Simulation summary

According to r²SCAN, Zr2Cs5Br2F11 [C2/m] (metal: Ca, role: anode) has a mean voltage with Ca down to 0.05 V of 0.90 V, a capacity for Ca down to 0.05 V of 242 mAh/g and a change of volume with Ca down to 0.05 V of 46 %.